Calculated properties

Q: What does HSE06 hybrid DFT give for Rb8HBr4F3 (R-3m)?
A: The computed band gap is 4.71 eV.

Q: What does r2SCAN meta-GGA give for LiIr3Ge2 (Pnma)?
A: The volume is 15.1 Å³ per atom.